With r²SCAN, we obtain for Si(111) contacted by Sb a specific interfacial energy of 0.414 J m-2.
Calculations on GaP(100) contacted by Zr with r²SCAN yield a specific interfacial energy of -1.84 J m-2.
With r²SCAN, we obtain for Mg on SiGe(001) a specific interfacial energy of 0.414 J m-2.
With r²SCAN, we obtain for AlSb(110) contacted by Mo a specific interfacial energy of 1.16 J m-2.
With r²SCAN, we obtain for AlSb(110) contacted by Na a specific interfacial energy of -1.20 J m-2.
Calculations on Si(100) contacted by CaSi with r²SCAN yield a specific interfacial energy of 0.583 J m-2.
Calculations on GaP(100) contacted by RhSi with r²SCAN yield a specific interfacial energy of 1.47 J m-2.
With r²SCAN, we obtain for GaAs(110) contacted by TiSi2 a specific interfacial energy of 1.23 J m-2.
With r²SCAN, we obtain for In2AsP(110) contacted by Gd3Si5 a specific interfacial energy of -0.189 J m-2.
With r²SCAN, we obtain for InGaAs2(110) contacted by C49-TiSi2 a specific interfacial energy of 0.420 J m-2.
With r²SCAN, we obtain for Ge(110) contacted by Pt a specific interfacial energy of -2.14 J m-2.
Calculations on GaP(100) contacted by Er with r²SCAN yield a specific interfacial energy of -3.62 J m-2.